Computed values

| Crystal | System | Functional | Si–Au bond length at the defect (64-site supercell, single k-point) [angstrom] |
|---|---|---|---|
| diamond cubic silicon | silicon–gold defect pair (Siᵢ–Au_Si), charge -1, C3v symmetry | RPBE at r2SCAN's lattice | 2.373 |